Task: estimate the PBEsol on r2SCAN+rVV10 geometries result for TiO₂ in the anatase structure with Ti-site substitution of 1 Sn per 8 f.u. ((001) film at +2% biaxial strain, space group P2, the ideal anatase cell's axes a ≤ b) (remark: not checked against measurements).
Answer: mean Born effective charge of O along a -3.04 e, mean Born effective charge of O along b -3.04 e and mean Born effective charge of O along c -2.78 e

Q: What does PBEsol on r2SCAN+rVV10 geometries give for RP-phase Sr₅Ti₄O₁₃ ((001) film clamped to the lattice of SrMoO3, space group Cmc21, the ideal Ruddlesden-Popper cell's axes a ≤ b) (remark: not checked against measurements)?
A: The mean Born effective charge of O along a is -2.95 e, the mean Born effective charge of O along b is -2.95 e and the mean Born effective charge of O along c is -2.99 e.

Task: estimate the PBEsol on r2SCAN+rVV10 geometries result for perovskite-structured LaAlO₃ (coherently strained (111) film, biaxial ε∥ = 0%, C2/c symmetry, referred to pseudocubic axes with c ≥ b ≥ a) (remark: not checked against measurements; its symmetry isn't settled).
Answer: mean Born effective charge of O along a -2.43 e, mean Born effective charge of O along b -2.46 e and mean Born effective charge of O along c -2.46 e

Q: What does PBEsol on r2SCAN+rVV10 geometries give for rutile TiO2 with 2 Ga for Ti and 1 O vacancy in 16 formula units (lowest arrangement found, stress-free, space group Cm, the ideal rutile cell's axes a ≤ b) (remark: not checked against measurements)?
A: The mean Born effective charge of O along a is -2.82 e, the mean Born effective charge of O along b is -2.82 e and the mean Born effective charge of O along c is -3.49 e.

Q: What does PBEsol on r2SCAN+rVV10 geometries give for a rutile TiO₂/GeO₂ (001) superlattice (1 and 3 cation planes in turn, stress-free, space group Cmmm, the ideal rutile cell's axes a ≤ b) (remark: not checked against measurements)?
A: The mean Born effective charge of O along a is -2.31 e, the mean Born effective charge of O along b is -2.31 e and the mean Born effective charge of O along c is -2.58 e.

Q: What does PBEsol on r2SCAN+rVV10 geometries give for perovskite SrZrO3 ((001) film at +2% biaxial strain, space group Pnma, pseudocubic axes a ≤ b) (remark: not checked against measurements)?
A: The mean Born effective charge of O along a is -2.80 e, the mean Born effective charge of O along b is -2.80 e and the mean Born effective charge of O along c is -2.83 e.

Task: estimate the PBEsol on r2SCAN+rVV10 geometries result for perovskite CaTiO3 with 1 Ti vacancy and 2 O vacancies in 8 formula units (lowest arrangement found, stress-free, space group P1, pseudocubic axes a ≤ b ≤ c) (remark: not checked against measurements).
Answer: mean Born effective charge of O along a -2.74 e, mean Born effective charge of O along b -2.77 e and mean Born effective charge of O along c -2.78 e

Task: estimate the PBEsol on r2SCAN+rVV10 geometries result for rutile TiO2 with 2 Ga for Ti and 1 O vacancy in 8 formula units (lowest arrangement found, (101) film clamped to the lattice of MoO2, space group P1, the ideal rutile cell's axes) (remark: not checked against measurements; for one orientation of the dopants).
Answer: mean Born effective charge of O along a -2.39 e, mean Born effective charge of O along b -2.66 e and mean Born effective charge of O along c -3.10 e

Q: What does PBEsol on r2SCAN+rVV10 geometries give for barium-doped TiO₂ anatase (1 Ba in place of titanium and 1 vacant oxygen site in 12 formula units) (lowest-energy configuration found, zero stress, space group P1, axes of the ideal anatase cell with a ≤ b) (remark: not checked against measurements; the anatase cell is partly reconstructed)?
A: The mean Born effective charge of O along a is -2.87 e, the mean Born effective charge of O along b is -3.07 e and the mean Born effective charge of O along c is -2.71 e.

Q: What does PBEsol on r2SCAN+rVV10 geometries give for rutile-type TiO₂ with 1 Be on the Ti sublattice and 2 F on the O sublattice per 8-formula-unit cell (most stable configuration found, cell and ions fully relaxed, Cm symmetry, ideal rutile axes (a ≤ b)) (remark: not checked against measurements)?
A: The mean Born effective charge of O along a is -2.73 e, the mean Born effective charge of O along b is -2.64 e, the mean Born effective charge of O along c is -3.48 e, the mean Born effective charge of F along a is -1.88 e, the mean Born effective charge of F along b is -1.94 e and the mean Born effective charge of F along c is -1.45 e.

Task: estimate the PBEsol on r2SCAN+rVV10 geometries result for TiO₂:Y (rutile, 2 Y_Ti + 1 V_O in 8 f.u.) (0% biaxially strained (110) film, most stable arrangement identified, orthorhombic Imm2, axes as in ideal rutile, taking a ≤ b) (remark: not checked against measurements; for one orientation of the dopants).
Answer: mean Born effective charge of O along a -2.60 e, mean Born effective charge of O along b -2.60 e and mean Born effective charge of O along c -2.99 e

Task: estimate the PBEsol on r2SCAN+rVV10 geometries result for BaTiO₃ (perovskite, 8 f.u.) with 1 Al-for-Ti and 1 Ta-for-Ti substitutions (zero-stress geometry with Cm symmetry, lowest-energy atomic arrangement found, axes chosen so that apc ≤ bpc ≤ cpc) (remark: not checked against measurements).
Answer: mean Born effective charge of O along a -2.99 e, mean Born effective charge of O along b -2.99 e and mean Born effective charge of O along c -2.92 e